rev-vdW-DF2 predicts that the Sc(C2H4)Br2* fragmentation step giving ScBr2* + C2H4* on an Al3Sc(111) slab with an Al/Sc mixed termination has a r(Sc···C) of the scissile bond in the transition structure of 3.36 Å, a ν‡ (magnitude of the imaginary frequency, fixed slab) of 43 cm⁻¹, a q_Bader(ads) at the TS of -0.19 e and a ZPE difference between transition state and initial state of 0.01 eV.